{"formula": "Y4Rh9Si5", "sg": "R-3m", "case": "r2SCAN structure", "xc": "DFT-r2SCAN", "⟨vF⟩ [×10⁵ m/s]": 4.45}
{"formula": "tetragonal LuAu₂", "sg": "I4/mmm", "case": "r2SCAN-optimized geometry", "xc": "DFT-r2SCAN", "⟨vF⟩ [×10⁵ m/s]": 8.64}
{"formula": "WAlB", "sg": "Cmcm", "case": "r2SCAN structure, axes c < a < b", "xc": "DFT-PBEsol", "⟨vF⟩ [×10⁵ m/s]": 5.52}
{"formula": "Chevrel phase LiMo₆S₈", "case": "r2SCAN-optimized geometry", "xc": "DFT-HSE06", "⟨vF⟩ [×10⁵ m/s]": 2.62}
{"formula": "tetragonal Ti₂ReB₂", "sg": "P4/mbm", "case": "r2SCAN-optimized geometry", "xc": "DFT-r2SCAN", "⟨vF⟩ [×10⁵ m/s]": 5.84}
{"formula": "tetragonal AuPb₃", "sg": "I4̄2m", "case": "r2SCAN-optimized geometry", "xc": "DFT-HSE06", "⟨vF⟩ [×10⁵ m/s]": 6.97}
{"formula": "FeSi-type ReSi", "case": "r2SCAN-optimized geometry", "xc": "DFT-r2SCAN", "⟨vF⟩ [×10⁵ m/s]": 3.57}
{"formula": "tetragonal BaCu₆As₂", "sg": "P4/mmm", "case": "r2SCAN-optimized geometry", "xc": "LAK", "⟨vF⟩ [×10⁵ m/s]": 7.10}